Computed values

With r²SCAN, we obtain for YBiO4 [C2/c, No. 15] an elastic constant (C44) of 50.0 GPa, an elastic constant (C55) of 85.7 GPa, an elastic constant (C66) of 48.1 GPa, an elastic constant (C15) of 9.1 GPa, an elastic constant (C25) of -4.2 GPa and an elastic constant (C35) of -29.3 GPa. With r2SCAN+U, we obtain for clinopyroxene CaMnSi2O6 an elastic constant (C46) of -0.2 GPa. With r2SCAN+rVV10, we obtain for BaSr5Bi4 [C2/m] an elastic constant (C11) of 34.1 GPa, an elastic constant (C12) of 24.2 GPa, an elastic constant (C13) of 9.1 GPa, an elastic constant (C22) of 55.6 GPa, an elastic constant (C23) of 17.8 GPa and an elastic constant (C33) of 66.8 GPa. Calculations on La12MgAl3 [P4/mmm, No. 123] with r²SCAN yield an elastic constant (C11) of 55.2 GPa, an elastic constant (C12) of 24.3 GPa, an elastic constant (C13) of 26.1 GPa, an elastic constant (C33) of 58.7 GPa, an elastic constant (C44) of 23.9 GPa and an elastic constant (C66) of 23.5 GPa. Calculations on CrMoS4 [P-6m2, No. 187] with r2SCAN+rVV10 yield an elastic constant (C11) of 193 GPa, an elastic constant (C12) of 45.2 GPa, an elastic constant (C13) of 14.6 GPa, an elastic constant (C33) of 37.8 GPa and an elastic constant (C44) of 9.0 GPa. Calculations on KSnAs [P63mc, No. 186] with r2SCAN+rVV10 yield an elastic constant (C11) of 63.9 GPa, an elastic constant (C12) of 20.4 GPa, an elastic constant (C13) of 17.2 GPa, an elastic constant (C33) of 44.6 GPa and an elastic constant (C44) of 19.1 GPa. With r2SCAN+rVV10, we obtain for Ba2GaSnS5 [Cmc21, No. 36] an elastic constant (C11) of 85.0 GPa, an elastic constant (C12) of 39.8 GPa, an elastic constant (C13) of 46.8 GPa, an elastic constant (C22) of 56.9 GPa, an elastic constant (C23) of 37.5 GPa and an elastic constant (C33) of 53.3 GPa. With r²SCAN, we obtain for CaMgS2 [Cmcm, No. 63] (remark: elastically unstable) an elastic constant (C44) of 33.5 GPa, an elastic constant (C55) of 33.9 GPa and an elastic constant (C66) of -2.5 GPa. With r²SCAN, we obtain for Sc2Ir2Ga3Ge [Cm] an elastic constant (C44) of 84.0 GPa, an elastic constant (C55) of 67.0 GPa, an elastic constant (C66) of 34.3 GPa, an elastic constant (C15) of 1.0 GPa, an elastic constant (C25) of 3.8 GPa and an elastic constant (C35) of 1.4 GPa. Calculations on MnPdRhS4 [Imma, No. 74] with r²SCAN yield an elastic constant (C11) of 128 GPa, an elastic constant (C12) of 80.6 GPa, an elastic constant (C13) of 86.7 GPa, an elastic constant (C22) of 163 GPa, an elastic constant (C23) of 91.1 GPa and an elastic constant (C33) of 130 GPa. Calculations on Y2CoC4 [Ibam, No. 72] with r²SCAN yield an elastic constant (C11) of 289 GPa, an elastic constant (C12) of 126 GPa, an elastic constant (C13) of 61.5 GPa, an elastic constant (C22) of 205 GPa, an elastic constant (C23) of 66.5 GPa and an elastic constant (C33) of 322 GPa. Calculations on C9H18S2Te [P21, No. 4] with r2SCAN+rVV10 yield an elastic constant (C44) of 6.5 GPa, an elastic constant (C55) of 8.3 GPa, an elastic constant (C66) of 6.3 GPa, an elastic constant (C15) of -0.3 GPa, an elastic constant (C25) of 1.7 GPa and an elastic constant (C35) of -0.2 GPa. Calculations on Fe3(PO4)2(OH)2 [P21/c, No. 14] with r2SCAN+U yield an elastic constant (C46) of -1.6 GPa. Calculations on SrFeF4 [C2/c] with r2SCAN+U yield an elastic constant (C11) of 112 GPa, an elastic constant (C12) of 52.7 GPa, an elastic constant (C13) of 61.0 GPa, an elastic constant (C22) of 100 GPa, an elastic constant (C23) of 57.8 GPa and an elastic constant (C33) of 122 GPa. With r²SCAN, we obtain for tetragonal Mn3Ge [I4/mmm, No. 139] an elastic constant (C11) of 216 GPa, an elastic constant (C12) of 110 GPa, an elastic constant (C13) of 75.3 GPa, an elastic constant (C33) of 167 GPa, an elastic constant (C44) of 98.2 GPa and an elastic constant (C66) of 136 GPa. Calculations on Ba3TeSe2 [P-3m1, No. 164] with r2SCAN+rVV10 yield an elastic constant (C11) of 64.7 GPa, an elastic constant (C12) of 20.1 GPa, an elastic constant (C13) of 28.0 GPa, an elastic constant (C33) of 56.7 GPa, an elastic constant (C44) of 30.8 GPa and an elastic constant (C14) of 11.2 GPa. With r2SCAN+U, we obtain for LaFeWO6 [Pc, No. 7] an elastic constant (C44) of 77.1 GPa, an elastic constant (C55) of 73.5 GPa, an elastic constant (C66) of 51.6 GPa, an elastic constant (C15) of -0.9 GPa, an elastic constant (C25) of 1.2 GPa and an elastic constant (C35) of 1.6 GPa. With r²SCAN, we obtain for SmRh2B2C [I4/mmm, No. 139] an elastic constant (C11) of 288 GPa, an elastic constant (C12) of 185 GPa, an elastic constant (C13) of 159 GPa, an elastic constant (C33) of 311 GPa, an elastic constant (C44) of 35.8 GPa and an elastic constant (C66) of 149 GPa. With r²SCAN, we obtain for CaZn2Sn2 [C2/m, No. 12] an elastic constant (C11) of 79.9 GPa, an elastic constant (C12) of 38.1 GPa, an elastic constant (C13) of 36.5 GPa, an elastic constant (C22) of 113 GPa, an elastic constant (C23) of 29.1 GPa and an elastic constant (C33) of 99.3 GPa. With r²SCAN, we obtain for YAgOS [Pcca, No. 54] an elastic constant (C44) of 7.8 GPa, an elastic constant (C55) of 57.6 GPa and an elastic constant (C66) of 32.0 GPa. Calculations on TiV4Si3 [I4/mcm, No. 140] with r²SCAN yield an elastic constant (C11) of 347 GPa, an elastic constant (C12) of 52.1 GPa, an elastic constant (C13) of 50.6 GPa, an elastic constant (C33) of 258 GPa, an elastic constant (C44) of 86.1 GPa and an elastic constant (C66) of 120 GPa. With r²SCAN, we obtain for ordered TiPdGa0.5Al0.5 [P-6m2, No. 187] an elastic constant (C11) of 281 GPa, an elastic constant (C12) of 122 GPa, an elastic constant (C13) of 91.9 GPa, an elastic constant (C33) of 188 GPa and an elastic constant (C44) of 35.6 GPa. With r²SCAN, we obtain for BaWO3(SeO3) [P21/c, No. 14] an elastic constant (C46) of -3.9 GPa. With r²SCAN, we obtain for Rb2Be(SO4)2·2H2O [P21/c, No. 14] an elastic constant (C44) of 9.7 GPa, an elastic constant (C55) of 10.2 GPa, an elastic constant (C66) of 13.1 GPa, an elastic constant (C15) of 0.5 GPa, an elastic constant (C25) of 0.0 GPa and an elastic constant (C35) of -5.7 GPa.